compound  functional  remark  work function of the separated electrode [eV]  work of adhesion W_ad for rigid separation [J m-2]
largely disordered HfPt gate electrode on HfSiO₄, interfacial oxygen 2 nm⁻²  r2SCAN  a learned potential made the glass  3.733  2.797